DFT results

ordered Al0.25Ga0.75As (space group Pm-3m) by GGA-PBEsol (remark: doubtful: it includes the strain energy of another functional's geometry) → enthalpy of mixing ΔH_mix from the Fm-3m end members AlAs and GaAs 4.263 meV/atom